Computed values

With r²SCAN+rVV10, we obtain for a free-standing 2D crystal of Ca2MnI6 (R-3) (2 layers) a mean distance to the nearest neighbour of 2.975 Å, a height between the outermost atoms of 10.40 Å and a mean spacing of the layers of 6.941 Å.
Calculations on Sr2PtZn(010) (P2_1/m) (6.6 Å film) with r2SCAN yield a mean distance to the nearest neighbour of 2.797 Å, a distance between the film's outermost nuclei of 4.600 Å and a shortest distance between two atoms of 2.471 Å.
With PBEsol, we obtain for the (100) surface of InSeO3F (P-1) (8.2 Å film) a mean distance to the nearest neighbour of 1.833 Å, a distance between the film's outermost nuclei of 7.873 Å and a shortest distance between two atoms of 1.694 Å.
Calculations on HfPtPd2(100) (I4/mmm) (4.0 Å film) with r2SCAN yield a mean distance to the nearest neighbour of 2.645 Å, a distance between the film's outermost nuclei of 2.043 Å and a shortest distance between two atoms of 2.592 Å.